Simulation summary

| Formula | Space group | Theory | Result |
|---|---|---|---|
| monoclinic Nb10C7 | C2/m | r2SCAN | density 7.60 g/cm³; energy above competing phases 48 meV/atom; cohesive energy 7.53 eV/atom; states at Fermi level 0.34 per eV per atom |
| tetragonal GaPtSi2 | I4/mmm | r2SCAN | density 7.69 g/cm³; energy above competing phases 304 meV/atom; cohesive energy 4.59 eV/atom; states at Fermi level 0.40 per eV per atom |
| NaCoC | Cmce | r2SCAN | net magnetic moment 0.00 μB per atom |
| orthorhombic GeO | Pnma | r²SCAN+rVV10 | density 4.78 g/cm³; energy above competing phases 214 meV/atom; cohesive energy 4.67 eV/atom |